Simulation summary

Calculations on gaseous Mo(NtBu)2(OH) (name: bis(tert-butylimido)(hydroxo)molybdenum) with ωB97M-V//ωB97X-D3(BJ) yield a Mo 4d share of the orbital emptied by vertical ionization of 62 %, a Mo 5s share of the orbital emptied by vertical ionization of 21 %, a N 2p share of the orbital emptied by vertical ionization of 9 %, a share of the orbital emptied by vertical ionization that lies outside the free atoms' occupied shells of 4 % and a root-mean-square radius of the orbital emptied by vertical ionization of 1.5 Å. Calculations on gaseous Mo(MeCp)(NO) (name: (methylcyclopentadienyl)(nitrosyl)molybdenum) with ωB97M-V//ωB97X-D3(BJ) (remark: a ground state's spin is unsure; spin-contaminated) yield a Mo 4d share of the orbital emptied by vertical ionization of 41 %, a C 2p share of the orbital emptied by vertical ionization of 24 %, a O 2p share of the orbital emptied by vertical ionization of 17 %, a N 2p share of the orbital emptied by vertical ionization of 13 %, a share of the orbital emptied by vertical ionization that lies outside the free atoms' occupied shells of 4 % and a root-mean-square radius of the orbital emptied by vertical ionization of 2.0 Å. With ωB97M-V//ωB97X-D3(BJ), we obtain for gaseous MoCpF (name: (cyclopentadienyl)fluoromolybdenum) a Mo 4d share of the orbital emptied by vertical ionization of 85 %, a C 2p share of the orbital emptied by vertical ionization of 14 % and a root-mean-square radius of the orbital emptied by vertical ionization of 1.4 Å. With ωB97M-V//ωB97X-D3(BJ), we obtain for gaseous MoCpH (name: (cyclopentadienyl)hydridomolybdenum) (remark: a ground state's spin is unsure) a Mo 4d share of the orbital emptied by vertical ionization of 82 %, a C 2p share of the orbital emptied by vertical ionization of 16 % and a root-mean-square radius of the orbital emptied by vertical ionization of 1.5 Å. Calculations on gaseous Mo(PF3)4 (name: tetrakis(trifluorophosphine)molybdenum) with ωB97M-V//ωB97X-D3(BJ) yield a Mo 4d share of the orbital emptied by vertical ionization of 76 %, a P 3p share of the orbital emptied by vertical ionization of 10 %, a F 2p share of the orbital emptied by vertical ionization of 8 %, a share of the orbital emptied by vertical ionization that lies outside the free atoms' occupied shells of 5 % and a root-mean-square radius of the orbital emptied by vertical ionization of 1.6 Å. With ωB97M-V//ωB97X-D3(BJ), we obtain for gaseous Mo(PhEt)(CO)3 (name: tricarbonyl(ethylbenzene)molybdenum) a Mo 4d share of the orbital emptied by vertical ionization of 59 %, a C 2p share of the orbital emptied by vertical ionization of 25 %, a O 2p share of the orbital emptied by vertical ionization of 13 % and a root-mean-square radius of the orbital emptied by vertical ionization of 1.9 Å. Calculations on gaseous MoCl3(OMe) (name: trichloro(methoxo)molybdenum) with ωB97M-V//ωB97X-D3(BJ) yield a Mo 4d share of the orbital emptied by vertical ionization of 60 %, a Cl 3p share of the orbital emptied by vertical ionization of 31 %, a O 2p share of the orbital emptied by vertical ionization of 5 % and a root-mean-square radius of the orbital emptied by vertical ionization of 1.7 Å. With ωB97M-V//ωB97X-D3(BJ), we obtain for gaseous MoCpCl2 (name: dichloro(cyclopentadienyl)molybdenum) a Mo 4d share of the orbital emptied by vertical ionization of 64 %, a Cl 3p share of the orbital emptied by vertical ionization of 28 %, a C 2p share of the orbital emptied by vertical ionization of 5 % and a root-mean-square radius of the orbital emptied by vertical ionization of 1.7 Å.